Within DFT (r2SCAN), CdBO2(OH) [P21/c] is found to have an energy spacing of the two uppermost valence bands of 0.06 eV.
AlAuHf [No. 216] was studied in DFT (r2SCAN), where its energy spacing of the two uppermost valence bands equals 0.00 eV.
Within DFT (r2SCAN), Pb₃K₂F₈ [No. 12] is found to have an energy spacing of the two uppermost valence bands of 0.09 eV.
TaTl₅S₄Cl₂ [No. 38] was studied in r2SCAN+rVV10, where its energy spacing of the two uppermost valence bands equals 0.61 eV.
Within DFT (r2SCAN), PbLi₄O₄ [No. 63] is found to have an energy spacing of the two uppermost valence bands of 0.00 eV.
Within r2SCAN+rVV10, AgYSrSe₃ [No. 12] is found to have an energy spacing of the two uppermost valence bands of 0.46 eV.
Within r2SCAN+rVV10, Sn₂BaS₄ [No. 62] is found to have an energy spacing of the two uppermost valence bands of 0.11 eV.
Within r2SCAN+rVV10, Na3Y2ScTe6 [C2/m] is found to have an energy spacing of the two uppermost valence bands of 0.00 eV.